DFT results

r2SCAN+rVV10 run on ICl3 (P21/c) finished: formation energy from the elements = -0.36 eV atom⁻¹; vs expt.: ICl3 (P-1): formation enthalpy = -88 kJ/mol (298 K)
r2SCAN run on Ca4Ti4O11(0 0 1) surface (P1), O termination above 2 Ti finished: work function φ = 3.10 eV
r2SCAN run on L12 FePd3, neutral iron monovacancy (VFe), Fe-rich finished: defect formation enthalpy ΔHf = 1.60 eV
HSE06 run on monoclinic ZrO2 (P21/c), Mg on Zr's site next to Mg on Zr's site (remark: the host may rearrange around Mg_Zr–Mg_Zr(0); shallow levels aren't counted) finished: maximum stable defect charge q = 0 e
r2SCAN on a learned potential's paths run on bixbyite Dy2O3, dysprosium vacancy migration, ion charge: 3, path: the easiest finished: migration energy = 2.55 eV
HSE06 run on monoclinic HfO2 (P2_1/c), calcium–strontium defect pair (CaHf–SrHf) (remark: the host may rearrange around Ca_Hf–Sr_Hf(-2)) finished: (2-/4-) thermodynamic transition level above the valence band edge = 2.19 eV, (2-/4-) thermodynamic transition level below the conduction band edge = 3.49 eV
DD-RSH-CAM run on RuAsSe (P21), Se vacancy, site 2a at 0.35 0.88 0.88 finished: acceptor ionization energy (0/-) = 0.80 eV, (0/-) thermodynamic transition level below the conduction band edge = 0.72 eV, (-/2-) thermodynamic transition level above the valence band edge = 1.04 eV, (-/2-) thermodynamic transition level below the conduction band edge = 0.49 eV
r2SCAN with HSE06 band edges run on β-Ca3N2, carbon-on-nitrogen substitution (CN), in the growth that favours it most (remark: further charges may be stable) finished: formation energy with the Fermi level at midgap = 3.05 eV